Computed values

Within r²SCAN+rVV10, CrSnO2 [P63/mmc] is found to have a density of states within about 0.2 eV of the Fermi energy of 0.101 states/eV per atom, a degree of spin polarisation around EF of 4.37 % and a maximum atom-resolved spin moment of 2.622 μ_B.
Within r2SCAN meta-GGA, Ti2ZnN [P63/mmc] (-1% biaxial strain in the (0001) plane) is found to have a density of states within about 0.2 eV of the Fermi energy of 0.535 states/eV per atom, a strain energy of 2.915 meV atom⁻¹ and an average in-plane stress (σxx + σyy)/2 (tensile > 0) of -3.234 GPa.
Within r2SCAN meta-GGA, CuSnBi [P63mc] (at 2 GPa) is found to have a density of states within about 0.2 eV of the Fermi energy of 0.386 states/eV per atom.
NbVW2 [Fm-3m] was studied in r²SCAN+SOC, where its density of states within about 0.2 eV of the Fermi energy equals 0.755 states/eV per atom and its mean magnitude of the group velocity on the Fermi surface equals 5.847 10⁵ m/s.